DFT results

We ran r2SCAN shifted to the HSE06 gap on CsAcTiO4 [P2_1/m] and found that its zero-frequency electronic refractive index is 1.79, its optical dielectric constant is 3.19, its refractive index n (λ = 589 nm) is 1.82, its birefringence Δn at long wavelengths is 0.085, its double refraction for 589 nm light is 0.091 and its Abbe value is 39.
When Cs2InBr5 [I4mm] is calculated with r2SCAN+rVV10 shifted to the HSE06 gap, the zero-frequency electronic refractive index is 1.76, the optical dielectric constant is 3.08, the refractive index n (λ = 589 nm) is 1.80, the birefringence Δn at long wavelengths is 0.049, the double refraction for 589 nm light is 0.059 and the Abbe value is 25.
When Zn3Mn2Ta4O16 [P1] is calculated with r2SCAN+U shifted to the HSE06 gap, the zero-frequency electronic refractive index is 2.11, the optical dielectric constant is 4.47, the refractive index n (λ = 589 nm) is 2.18, the birefringence Δn at long wavelengths is 0.136, the double refraction for 589 nm light is 0.158 and the Abbe value is 23.
We ran r2SCAN+rVV10 shifted to the HSE06 gap on C4H9N7 [P2_1/m] and found that its zero-frequency electronic refractive index is 1.66, its optical dielectric constant is 2.74, its refractive index n (λ = 589 nm) is 1.68, its birefringence Δn at long wavelengths is 0.247, its double refraction for 589 nm light is 0.263 and its Abbe value is 48.
We ran r2SCAN shifted to the HSE06 gap on TaNbO5 [P2_1/c] and found that its zero-frequency electronic refractive index is 1.94, its optical dielectric constant is 3.78, its refractive index n (λ = 589 nm) is 2.01, its birefringence Δn at long wavelengths is 0.031, its double refraction for 589 nm light is 0.032 and its Abbe value is 21.
When Tl2PbCl8 [C2/m] is calculated with r2SCAN+rVV10 shifted to the HSE06 gap, the zero-frequency electronic refractive index is 2.02, the optical dielectric constant is 4.08, the refractive index n (λ = 589 nm) is 2.12, the birefringence Δn at long wavelengths is 0.218, the double refraction for 589 nm light is 0.249 and the Abbe value is 12.
We ran r2SCAN+rVV10 shifted to the HSE06 gap on CsLuGeS3 [P21/m] and found that its zero-frequency electronic refractive index is 2.45, its optical dielectric constant is 5.99, its refractive index n (λ = 589 nm) is 2.74, its birefringence Δn at long wavelengths is 0.397, its double refraction for 589 nm light is 0.785 and its direct absorption edge (α = 1 μm⁻¹) is 1.89 eV.
We ran r2SCAN+U+rVV10 shifted to the HSE06 gap on Rb3VBr7 [Cm] and found that its zero-frequency electronic refractive index is 2.05, its optical dielectric constant is 4.19, its refractive index n (λ = 589 nm) is 1.61, its birefringence Δn at long wavelengths is 0.120, its double refraction for 589 nm light is 0.513 and its direct absorption edge (α = 1 μm⁻¹) is 1.53 eV.
When Hf2O(AsO4)2 [C2/m] is calculated with r2SCAN shifted to the HSE06 gap, the zero-frequency electronic refractive index is 1.79, the optical dielectric constant is 3.20, the refractive index n (λ = 589 nm) is 1.81, the birefringence Δn at long wavelengths is 0.030, the double refraction for 589 nm light is 0.031 and the Abbe value is 51.
We ran r2SCAN+U shifted to the HSE06 gap on Fe13O15 [P-1] and found that its zero-frequency electronic refractive index is 2.31, its optical dielectric constant is 5.34, its refractive index n (λ = 589 nm) is 2.90, its birefringence Δn at long wavelengths is 0.135, its double refraction for 589 nm light is 0.986 and its direct absorption edge (α = 1 μm⁻¹) is 2.01 eV.
When Cs2RbI3 [P-3m1] is calculated with r2SCAN shifted to the HSE06 gap + spin-orbit coupling, the zero-frequency electronic refractive index is 1.70, the optical dielectric constant is 2.89, the refractive index n (λ = 589 nm) is 1.74, the birefringence Δn at long wavelengths is 0.002, the double refraction for 589 nm light is 0.002 and the Abbe value is 26.
When hexagonal phosphorus pentoxide is calculated with r2SCAN+rVV10 shifted to the HSE06 gap, the zero-frequency electronic refractive index is 1.56, the optical dielectric constant is 2.42, the refractive index n (λ = 589 nm) is 1.57, the birefringence Δn at long wavelengths is 0.000, the double refraction for 589 nm light is 0.000 and the Abbe value is 78. As measured, it has a refractive index of 1.47 (hexagonal) and a size of the birefringence of 0.002 (hexagonal).